Computed values

Formula, Symmetry, System, Theory, Result
monoclinic IMgSbSe2, #12, uniaxial [100] strain of +0.8%, HISS, calculated minimum vertical band gap 2.210 eV
AlGeS2, R-3m, on the lattice of AlSnS2, optB88-vdW, avg. Fermi velocity v_F 4.400 10⁵ m/s